Computed values

[HSE06 on r2SCAN geometries] AlAs (F-43m) with Cd on 6.25% of the Al sites (1.4×10²¹ cm⁻³), periodic array of neutral dopants, at the undoped r2SCAN lattice, no spin-orbit coupling (remark: this method missed its lab check): calculated host band gap change from the same number of free holes alone (jellium countercharge, no dopant atoms) = 0.020 eV, hole effective mass from the plasma frequency (undoped host in jellium, same p) = 0.554 m0, unscreened Drude plasma frequency of the pure host with equivalent jellium-compensated hole doping = 1.84 eV
[TASK on r2SCAN geometries] H-doped MgZnO2 (Pmc2₁), 3.12% H_O, 1.3×10²¹ cm⁻³, ordered alloy, periodic array of neutral dopants, site beside 2 Mg and 2 Zn, at the undoped r2SCAN lattice, site symmetry m, no spin-orbit coupling (remark: the same calculation in HSE06 missed its lab check; another form is close in energy, and other methods may prefer it): calculated energy gap change of the dopant-free host with an equal number of excess electrons in a homogeneous neutralizing background = -0.095 eV, increase in the absorption threshold energy on adding the same number of electrons to the undoped host in jellium = 0.948 eV, electron optical effective mass (undoped host, same electron concentration, jellium background) = 0.512 m0, unscreened plasma energy ħω_p of the undoped host at the same electron density in jellium = 1.89 eV
[HSE06 on r2SCAN geometries] P63mc phase of ZnO incorporating 2.6×10²¹ P atoms per cm³ in place of 6.25% of its Zn atoms, periodic array of neutral dopants, at the undoped r2SCAN lattice, site symmetry m, no spin-orbit coupling (remark: this method missed its lab check): calculated energy gap change of the dopant-free host with an equal number of excess electrons in a homogeneous neutralizing background = -0.273 eV, increase in the absorption threshold energy on adding the same number of electrons to the undoped host in jellium = 1.819 eV, electron optical effective mass (undoped host, same electron concentration, jellium background) = 0.531 m0, unscreened plasma energy ħω_p of the undoped host at the same electron density in jellium = 2.62 eV
[HSE06 on r2SCAN geometries] AlP (F-43m) with Mg on 6.25% of the Al sites (1.5×10²¹ cm⁻³), periodic array of neutral dopants, at the undoped r2SCAN lattice, no spin-orbit coupling (remark: this method missed its lab check): calculated host band gap change from the same number of free holes alone (jellium countercharge, no dopant atoms) = 0.023 eV, hole effective mass from the plasma frequency (undoped host in jellium, same p) = 0.637 m0, unscreened Drude plasma frequency of the pure host with equivalent jellium-compensated hole doping = 1.81 eV
[DFT-r2SCAN] chlorine-doped CdTe (F-43m) with a dopant concentration of 2.3×10²⁰ atoms/cm³ (1.56% of the tellurium replaced), periodic array of neutral dopants, at the undoped r2SCAN+rVV10 lattice, no spin-orbit coupling (remark: the same calculation in HSE06 missed its lab check): calculated energy gap change of the dopant-free host with an equal number of excess electrons in a homogeneous neutralizing background = -0.005 eV, increase in the absorption threshold energy on adding the same number of electrons to the undoped host in jellium = 0.846 eV, electron optical effective mass (undoped host, same electron concentration, jellium background) = 0.275 m0, unscreened plasma energy ħω_p of the undoped host at the same electron density in jellium = 1.06 eV
[HSE06 on r2SCAN geometries] 3C-SiC (F-43m) with Se on 6.25% of the C sites (3.0×10²¹ cm⁻³), periodic array of neutral dopants, at the undoped r2SCAN lattice, no spin-orbit coupling (remark: this method missed its lab check): calculated energy gap change of the dopant-free host with an equal number of excess electrons in a homogeneous neutralizing background = -0.203 eV, electron optical effective mass (undoped host, same electron concentration, jellium background) = 0.434 m0, unscreened plasma energy ħω_p of the undoped host at the same electron density in jellium = 4.38 eV
[TASK on r2SCAN geometries] InAlP2:Se (space group P-4m2) with Se substituting 3.12% of P, [Se_P] = 6.8×10²⁰ cm⁻³, ordered alloy, periodic array of neutral dopants, at the undoped r2SCAN lattice, no spin-orbit coupling (remark: the same calculation in HSE06 missed its lab check; the band edge that is followed isn't the host's outermost in this method): calculated energy gap change of the dopant-free host with an equal number of excess electrons in a homogeneous neutralizing background = -0.033 eV
[LAK on r2SCAN+rVV10 geometries] As-doped γ-InSe (space group R3m), 3.12% As on the Se sublattice, 5.3×10²⁰ cm⁻³, bulk layered crystal, periodic array of neutral dopants, site beside 3 In (in its layer's lower half, along z), at the undoped r2SCAN+rVV10 lattice, site symmetry 3m, no spin-orbit coupling (remark: the same calculation in HSE06 missed its lab check; another form is close in energy, and other methods may prefer it): calculated host band gap change from the same number of free holes alone (jellium countercharge, no dopant atoms) = 0.011 eV, upward shift of the absorption onset energy (pristine host, same hole density, uniform neutralising background) = 0.608 eV, hole effective mass from the plasma frequency (undoped host in jellium, same p) = 0.562 m0, unscreened Drude plasma frequency of the pure host with equivalent jellium-compensated hole doping = 1.14 eV
[LAK on r2SCAN+rVV10 geometries] HfS2 (P-3m1) with N on 1.04% of the S sites (3.1×10²⁰ cm⁻³), bulk layered crystal, periodic array of neutral dopants, at the undoped r2SCAN+rVV10 lattice, no spin-orbit coupling (remark: the same calculation in HSE06 missed its lab check): calculated host band gap change from the same number of free holes alone (jellium countercharge, no dopant atoms) = 0.011 eV, hole effective mass from the plasma frequency (undoped host in jellium, same p) = 0.838 m0, unscreened Drude plasma frequency of the pure host with equivalent jellium-compensated hole doping = 0.715 eV
[LAK on r2SCAN geometries] ZnTe (F-43m) with As on 1.56% of the Te sites (2.8×10²⁰ cm⁻³), periodic array of neutral dopants, at the undoped r2SCAN+rVV10 lattice, no spin-orbit coupling (remark: the same calculation in HSE06 missed its lab check): calculated host band gap change from the same number of free holes alone (jellium countercharge, no dopant atoms) = 0.001 eV, upward shift of the absorption onset energy (pristine host, same hole density, uniform neutralising background) = 0.193 eV, hole effective mass from the plasma frequency (undoped host in jellium, same p) = 0.518 m0, unscreened Drude plasma frequency of the pure host with equivalent jellium-compensated hole doping = 0.860 eV
[DFT-r2SCAN] GaAs:Sn (F-43m, [Sn] = 1.4×10²¹ cm⁻³, 6.25% of the As sublattice), periodic array of neutral dopants, at the undoped r2SCAN lattice, no spin-orbit coupling (remark: the same calculation in HSE06 missed its lab check): calculated host band gap change from the same number of free holes alone (jellium countercharge, no dopant atoms) = 0.012 eV, upward shift of the absorption onset energy (pristine host, same hole density, uniform neutralising background) = 0.650 eV, hole effective mass from the plasma frequency (undoped host in jellium, same p) = 0.439 m0, unscreened Drude plasma frequency of the pure host with equivalent jellium-compensated hole doping = 2.08 eV
[TASK on r2SCAN geometries] InSb (F-43m) with Hg on 3.12% of the In sites (4.5×10²⁰ cm⁻³), periodic array of neutral dopants, at the undoped r2SCAN+rVV10 lattice, no spin-orbit coupling (remark: the same calculation in HSE06 missed its lab check): calculated host band gap change from the same number of free holes alone (jellium countercharge, no dopant atoms) = 0.003 eV, upward shift of the absorption onset energy (pristine host, same hole density, uniform neutralising background) = 0.410 eV, hole effective mass from the plasma frequency (undoped host in jellium, same p) = 0.364 m0, unscreened Drude plasma frequency of the pure host with equivalent jellium-compensated hole doping = 1.31 eV
[LAK on r2SCAN geometries] InN (space group P6_3mc) doped with 8.9×10²⁰ cm⁻³ of S replacing 2.78% of the N atoms, periodic array of neutral dopants, at the undoped r2SCAN lattice, no spin-orbit coupling (remark: the same calculation in HSE06 missed its lab check): calculated energy gap change of the dopant-free host with an equal number of excess electrons in a homogeneous neutralizing background = -0.018 eV, increase in the absorption threshold energy on adding the same number of electrons to the undoped host in jellium = 1.662 eV, electron optical effective mass (undoped host, same electron concentration, jellium background) = 0.413 m0, unscreened plasma energy ħω_p of the undoped host at the same electron density in jellium = 1.72 eV
[HSE06 on r2SCAN geometries] BP (F-43m) with C on 1.56% of the B sites (6.7×10²⁰ cm⁻³), periodic array of neutral dopants, at the undoped r2SCAN lattice, no spin-orbit coupling (remark: this method missed its lab check): calculated energy gap change of the dopant-free host with an equal number of excess electrons in a homogeneous neutralizing background = -0.021 eV, electron optical effective mass (undoped host, same electron concentration, jellium background) = 0.368 m0, unscreened plasma energy ħω_p of the undoped host at the same electron density in jellium = 1.58 eV